First-principles data

[r2SCAN] YAl3N4 in Cm, Zr on Y's site, an ordered alloy (remark: this charge state isn't settled): shortest Zr–N bond length, q = 0 = 2.06 Å, Zr off-site displacement, q = 0 = 0.16 Å
[HSE06] Al₇BN₈ in Cm, monoclinic, Zr on the Al site (ZrAl), chemically ordered alloy, 4b site, 4 N neighbors, mean bond length 1.90 Å: shortest Zr–N bond length, q = -3 = 2.07 Å, Zr off-site displacement, q = -3 = 0.17 Å